N on the O site neighboring Ta on the Hf site in HfO2 in Pca21 (charge +1, spin 1/2, on the O site with 3 Hf at a mean 2.10 Å, about C1 symmetry, nucleus: N with 1 Ta at 2.00 Å and 2 Hf at 2.25 to 2.26 Å, part of the defect and with the most spin) was studied in DFT-HSE06 (remark: the electron may be partly the host's own), where its isotropic ¹⁴N hfcc equals 21.3 MHz, its ¹⁴N anisotropic hyperfine constant b (A∥ = a + 2b) equals 37.1 MHz, its ¹⁴N NQCC equals 5.61 MHz, its quadrupole asymmetry parameter equals 0.07, its local spin population from Voronoi analysis equals 0.829 electrons and its PAW-sphere s spin population of the atom equals 0.018 electrons.
Within DD-PBE0 on HSE06 geometries, a B antisite on the N site neighboring a B antisite on the N site in h-BN (at the measured lattice, charge +1, spin 1/2, about Cs symmetry, nucleus: N with 3 B at 1.45 Å, 3.56 Å from the atom with the most spin, mean of 2 alike) is found to have an isotropic ¹⁴N hfcc of 2.73 MHz, a ¹⁴N anisotropic hyperfine constant b (A∥ = a + 2b) of 1.64 MHz, a ¹⁴N NQCC of 0.09 MHz and a local spin population from Voronoi analysis of 0.030 electrons.
C on the N site neighboring Li on the Al site in 2H-AlN (charge 0, spin 1/2, about Cs symmetry, nucleus: N with 4 Al at 1.88 to 1.92 Å, 3.3 Å from the atom with the most spin, mean of 2 alike) was studied in DD-PBE0 on HSE06 geometries (remark: this charge is never the stable one), where its isotropic ¹⁴N hfcc equals 4.23 MHz, its ¹⁴N anisotropic hyperfine constant b (A∥ = a + 2b) equals 1.84 MHz and its local spin population from Voronoi analysis equals 0.032 electrons.
Al on the Ga site neighboring Li on the Ga site in hexagonal GaN (charge -1, spin 1/2, about C1 symmetry, nucleus: N with 3 Ga at 1.94 Å, with the most spin) was studied in DFT-HSE06, where its isotropic ¹⁴N hfcc equals 30.1 MHz, its ¹⁴N anisotropic hyperfine constant b (A∥ = a + 2b) equals 36.6 MHz, its ¹⁴N NQCC equals 4.31 MHz, its quadrupole asymmetry parameter equals 0.00, its local spin population from Voronoi analysis equals 0.791 electrons and its PAW-sphere s spin population of the atom equals 0.021 electrons.